Calculated properties

1. ZrNi6Si6 (space group P6/mmm): DFT-r2SCAN rigidity modulus 91 GPa, Young modulus 237 GPa
2. CaBi4O9 (space group P2/c): DFT-HSE06 calculated E_g^dir 2.58 eV, density 8.20 g/cc, decomposition energy (negative if stable) 37 meV atom⁻¹